V6Ni3Pt (Amm2, No. 38) was studied in PET-OMat-S (machine-learned potential) (remark: doubtful: the cell and its end members may not have kept one structure), where its energy of mixing from V3Ni2 and V3Pt2 in the I4/mmm structure equals -8.845 meV/atom.